Within SevenNet-l3i5+D3(BJ) (machine-learned potential), LuNbS2O2 (C2, monoclinic) (remark: doubtful: the cell and its end members may not have kept one structure) is found to have an energy of mixing from LuNbO4 and LuNbS4 in the C2/c structure of 122.7 meV/atom.

LuNbS3O (C2) was studied in PBEsol (remark: doubtful: the cell and its end members may not have kept one structure), where its energy of mixing from LuNbO4 and LuNbS4 in the C2/c structure equals 140.0 meV/atom.